Calculated properties

crystal; method; minimum distance across the interface d_min [Å]; interface dipole potential [eV]
Pm-3m Sr3SnO(100)/P-1 HfZrO4(001) [baddeleyite (001)] stack; r2SCAN+rVV10; 2.30; -0.868
P4/mmm MnGa(101)/Pnnm CaBr2(110) stack; r2SCAN+rVV10; 2.64; -0.295
Fm-3m Pd(110) on I-42d ZnSnAs2(110); r2SCAN+rVV10; 2.43; 0.0716
Fm-3m Pd(111)/R-3 ScCl3(0001) stack; r2SCAN+rVV10; 2.64; 0.581